[r2SCAN+rVV10] α-cristobalite SiO2(101) surface with 4.9 single silanol groups/nm², reaction O-SiHCl2* + H2O → O-SiCl2(OH)* + H2 (co-reactant's ligand exchange; following O-H* + SiHCl3 → O-SiHCl2* + HCl; the grafted Si is bonded to one O of the surface), calculated in a cell of 1.63 square nanometers: lower limit of the transition-state imaginary vibrational frequency = 645 cm-1
[r2SCAN+rVV10] Si(110):F (1 F per top Si), etch step Cl2(g) → Cl (on a further Si and its neighbour Si) + Cl (on the site's own Si), with the surface's Si-Si parted (the first reaction of Cl2 near the Si-Si chain bond of (*Si)(*SiF)2SiF), computational cell spanning 1.25 nm² in the surface plane (remark: so low a frequency is only rough): lower limit of the transition-state imaginary vibrational frequency = 49 cm-1